1. Zn–Hg pair (neutral atoms, isolated), state: lowest found, energy reference: free atoms: scalar-relativistic ωB97M-V (remark: not checked against measurements) E_int at R = 2.4 Å 0.621 eV, E_int at R = 2.6 Å 0.270 eV, E_int at R = 2.8 Å 0.102 eV
2. P–Ca pair (neutral atoms, isolated), state: lowest found, energy reference: free atoms: scalar-relativistic Hartree-Fock (remark: not checked against measurements) E_int at R = 0.45 Å 952.4 eV, E_int at R = 0.5 Å 714.1 eV, E_int at R = 0.6 Å 434.4 eV, E_int at R = 0.7 Å 288.0 eV, E_int at R = 0.8 Å 195.8 eV, E_int at R = 0.9 Å 132.3 eV
3. an isolated pair of neutral Mg and Y atoms, lowest electronic state found, relative to the separate atoms: scalar-relativistic MP2 (remark: not checked against measurements; less sure, as one determinant describes the pair poorly) E_int at R = 1.5 Å 17.41 eV, E_int at R = 1.8 Å 7.236 eV, E_int at R = 2 Å 4.303 eV, E_int at R = 2.2 Å 2.585 eV, E_int at R = 2.6 Å 1.152 eV
4. N–Os pair (neutral atoms, isolated), state: lowest found, energy reference: free atoms: scalar-relativistic MP2 (remark: not checked against measurements) E_int at R = 0.2 Å 8344.4 eV, E_int at R = 0.3 Å 3332.2 eV, E_int at R = 0.35 Å 2230.7 eV, E_int at R = 0.4 Å 1536.6 eV, E_int at R = 0.45 Å 1090.6 eV, E_int at R = 0.5 Å 792.8 eV
5. an isolated pair of neutral H and Pd atoms, lowest electronic state found, relative to the separate atoms: scalar-relativistic MP2 (remark: not checked against measurements) E_int at R = 0.6 Å 55.93 eV, E_int at R = 0.7 Å 30.28 eV, E_int at R = 0.8 Å 16.23 eV, E_int at R = 0.9 Å 8.186 eV, E_int at R = 1 Å 3.457 eV, E_int at R = 1.1 Å 0.685 eV
6. He–Ar pair (neutral atoms, isolated), state: lowest found, energy reference: free atoms: scalar-relativistic CCSD(T) (remark: the same calculation in r2SCAN missed its lab check on noble gases' repulsion below 80 eV) E_int at R = 0.6 Å 77.07 eV, E_int at R = 0.7 Å 50.07 eV, E_int at R = 0.8 Å 35.92 eV, E_int at R = 0.9 Å 26.96 eV, E_int at R = 1 Å 20.08 eV, E_int at R = 1.1 Å 14.86 eV
7. Al–Ni pair (neutral atoms, isolated), state: lowest found, energy reference: free atoms: scalar-relativistic PBE0 (remark: not checked against measurements) E_int at R = 1.8 Å -0.658 eV, E_int at R = 2 Å -1.690 eV
8. Sb–Tl pair (neutral atoms, isolated), state: lowest found, energy reference: free atoms: scalar-relativistic LDA (remark: not checked against measurements) E_int at R = 0.9 Å 553.4 eV, E_int at R = 1 Å 350.4 eV, E_int at R = 1.1 Å 222.5 eV